Simulation summary

Q: What does HSE06 give for HfZrTi₂O₈ (hafnium zirconium titanium oxide) (space group P2) (remark: doubtful: it includes the strain energy of another functional's geometry)?
A: The energy of mixing from ZrTiO4 and HfTiO4 in the P2/c structure is 0.183 meV/atom.